Calculated properties

1. an isolated pair of neutral Cl and Re atoms, lowest electronic state found, relative to the separate atoms: scalar-relativistic r²SCAN (remark: not checked against measurements; lacks spin-orbit coupling, which matters here) pair interaction energy at an interatomic distance of 1 Å 131.4 eV, pair interaction energy at an interatomic distance of 1.1 Å 82.80 eV, pair interaction energy at an interatomic distance of 1.2 Å 51.90 eV, pair interaction energy at an interatomic distance of 1.3 Å 32.39 eV, pair interaction energy at an interatomic distance of 1.4 Å 19.64 eV, pair interaction energy at an interatomic distance of 1.5 Å 11.19 eV
2. yttrium–tantalum neutral-atom pair in isolation, ΔE = E_pair − ΣE_atom, lowest electronic state identified: scalar-relativistic ωB97M-V (remark: not checked against measurements; lacks spin-orbit coupling, which matters here) pair interaction energy at an interatomic distance of 1.1 Å 140.2 eV, pair interaction energy at an interatomic distance of 1.2 Å 89.54 eV, pair interaction energy at an interatomic distance of 1.3 Å 57.41 eV, pair interaction energy at an interatomic distance of 1.4 Å 36.05 eV, pair interaction energy at an interatomic distance of 1.5 Å 22.16 eV, pair interaction energy at an interatomic distance of 1.6 Å 13.19 eV
3. an isolated pair of neutral Ne and Mg atoms, lowest electronic state found, relative to the separate atoms: scalar-relativistic r²SCAN (remark: not checked against measurements) pair interaction energy at an interatomic distance of 0.8 Å 90.28 eV, pair interaction energy at an interatomic distance of 0.9 Å 54.59 eV, pair interaction energy at an interatomic distance of 1 Å 32.79 eV, pair interaction energy at an interatomic distance of 1.1 Å 19.86 eV, pair interaction energy at an interatomic distance of 1.2 Å 12.20 eV, pair interaction energy at an interatomic distance of 1.3 Å 7.645 eV
4. oxygen–potassium neutral-atom pair in isolation, ΔE = E_pair − ΣE_atom, lowest electronic state identified: scalar-relativistic CCSD(T) (remark: not checked against measurements) pair interaction energy at an interatomic distance of 0.35 Å 998.5 eV, pair interaction energy at an interatomic distance of 0.4 Å 727.1 eV, pair interaction energy at an interatomic distance of 0.45 Å 547.9 eV, pair interaction energy at an interatomic distance of 0.5 Å 418.4 eV, pair interaction energy at an interatomic distance of 0.6 Å 237.9 eV, pair interaction energy at an interatomic distance of 0.7 Å 132.8 eV